We ran LDA+U+SOC on rhombohedral NiGeO3 in R-3 and found that its magnetization M is 0.40 μB per atom.
When a (10-10) thin film of Hf6CuTe2 (~13 Å thick, indexed on the ordered crystal's axes, outermost Hf replaced by Ti) is calculated with r2SCAN, the magnetization M is 0.27 μB per atom.
We ran r2SCAN-L on trigonal MnHfSb2 in P-3m1 and found that its magnetization M is 0.90 μB per atom.
We ran HSE06 on tetragonal RhNi4 in I4/m and found that its magnetization M is 0.84 μB per atom.